| Compound | Space group | System | Functional | Remark | Result | experiment |
|---|---|---|---|---|---|---|
| CuCoNiS₄ | Imma, No. 74 | V_Cu⁰, 28-atom cell, chemical potentials of the pure elements | optB88-vdW | doubtful: it includes the strain energy of another functional's geometry | defect formation energy 1.10 eV | - |
| L10 FeNi | P4/mmm | substitutional rhenium on the nickel site, 1 in every 16 substituted | PBEsol | doubtful | energy of substitution 0.66 eV | - |
| rhombohedral InScTe$_2$ | R3m | neutral vacancy on the indium sublattice, simulation box of 28 atoms | PBEsol | - | density of electronic states g(E) within roughly 0.4 eV on either side of the Fermi level 0.166 states/eV per atom | - |
| monoclinic HfMo$_2$Nb$_6$(0 0 1) slab | C2/m | 9.3 Å thick film | HSE06 | - | density of electronic states g(E) within roughly 0.2 eV on either side of the Fermi level 0.673 states/eV per atom | - |
| orthorhombic In$_5$NiPd$_6$(0 0 1) slab | Immm | 19.4 Å thick film | r2SCAN+rVV10 | - | electron work function 4.51 eV | - |
| orthorhombic GaTi$_2$ | Cmcm | - | r2SCAN | - | lattice constant a 3.031 Å; lattice parameter b 13.97 Å; c 4.563 Å | - |
| Heusler AlCo$_2$Ti | - | - | r2SCAN | - | magnetic moment 0.25 Bohr magnetons per atom | saturation moment per atom 0.185 μB (L2_1 Heusler) |
| tetragonal Br$_2$Cl$_4$Cs$_2$Te | I4/mmm | neutral vacancy on the chlorine sublattice, simulation box of 36 atoms | DD-PBE0 | - | calculated largest energy gap near the Fermi level 2.796 eV; calculated HOMO-LUMO energy gap ΔE$_{HL}$ 2.796 eV; total magnetic moment per cell 1 μ_B; highest spin moment of any atom 0.502 μ_B | - |
| InGa3P3Sb | P3m1 | (11-20) surface, 8.1 Å film | HSE06 | - | calculated E$_g$ (direct) 2.028 eV | - |
| Nb3Ga2C | P4132 | (001) surface, 5.3 Å film | r2SCAN+D3(BJ) | - | γ$_{surf}$ 2.89 J/m² | - |
| ZrAgAl | P-62m | (10-10) surface, 5.9 Å film | r2SCAN+SOC | - | density of electronic states g(E) within roughly 0.2 eV on either side of the Fermi level 1.157 states/eV per atom | - |
| KNbO3 | P4mm | Ge substituting for Nb, 1 in 8 | CAM-B3LYP | - | calculated HOMO-LUMO energy gap ΔE$_{HL}$ 0.000 eV; total magnetic moment per cell 1 μ_B; highest spin moment of any atom 0.324 μ_B | - |